DFT (PBEsol) run on Si(100)-2×1 saturated with one NH2 and one H per dimer (NH2 groups aligned on one side of the row), band of the rock of NH2 bonded to Si (mixed with the Si-N stretch of NH2 bonded to Si; the lower in wavenumber of 2 such; 3 modes per cell) at the reacting site after the step N-H* + MoO2Cl2 → N-MoO2Cl* + HCl, supercell cross-section 1.2 nm² (remark: not checked against measurements; the product may have lower forms) finished: integrated IR absorption intensity per cell, polarised along the surface normal = 1.4 km/mol